First-principles data

At the HSE06 hybrid DFT level, Heusler ScNi2Ga (geometry optimized at the r²SCAN level) shows a product ρλ of resistivity and mean free path (constant mean free path) of 8.56 ×10⁻¹⁶ Ω m².
At the DFT (PBEsol) level, SrAlSi (P-6m2) (geometry optimized at the r²SCAN level) shows a product ρλ of resistivity and mean free path (constant mean free path, along a) of 16.4 ×10⁻¹⁶ Ω m², a product ρλ of resistivity and mean free path (constant mean free path, along c) of 24.8 ×10⁻¹⁶ Ω m² and a product ρλ of resistivity and mean free path (constant mean free path, from the conductivity's mean over directions) of 18.5 ×10⁻¹⁶ Ω m².